Calculated properties

Task: estimate the r²SCAN+rVV10 result for BSCCO-2212 (Sr2CaBi2Cu2O8) (space group Ccc2).
Answer: Cu–O nearest-neighbor distance 1.90 Å, Bi–O nearest-neighbor distance 2.01 Å, Ca–O nearest-neighbor distance 2.45 Å and Sr–O nearest-neighbor distance 2.55 Å

Q: What does r2SCAN meta-GGA give for Rb2K3PuO6 (space group C2/m)?
A: The average volume per atom is 19.1 Å^3/atom.

Q: What does r2SCAN meta-GGA give for HfAu9 (space group C2/m)?
A: The average volume of hafnium atoms by Bader partitioning is 12.5 Å^3 and the average volume of gold atoms by Bader partitioning is 18.3 Å^3.

Q: What does r²SCAN+U+rVV10 give for C9H10CoO9 (space group P-1)?
A: The effective mass of electrons is 3.30 mₑ.

Task: estimate the r²SCAN shifted to the HSE06 gap result for RbLa9Ir4O24 (space group I4/m).
Answer: ordinary refractive index at 589 nm 2.31 and c-axis refractive index at 589 nm 1.99

Task: estimate the HSE06 hybrid DFT result for K2Au2NpTe4 (space group C2/m).
Answer: calculated energy gap 0.00 eV

Q: What does r2SCAN meta-GGA give for V6WMo5 (space group Immm)?
A: The C11 is 323 GPa, the C12 is 163 GPa, the C13 is 236 GPa, the C22 is 391 GPa, the C23 is 163 GPa and the C33 is 325 GPa.

Q: What does r2SCAN meta-GGA give for CuAg2Zn3 (space group C2/m)?
A: The width of the photon-energy range with hyperbolic dispersion is 0.00 eV and the average imaginary part of the interband relative permittivity (800–2500 nm) is 16.